Simulation summary

1. ThCr2Si2-type SrCo2Si2 in I4/mmm: DFT (r2SCAN) C11 220 GPa, C12 60.3 GPa, C13 53.0 GPa, C33 74.8 GPa, C44 83.1 GPa, C66 94.3 GPa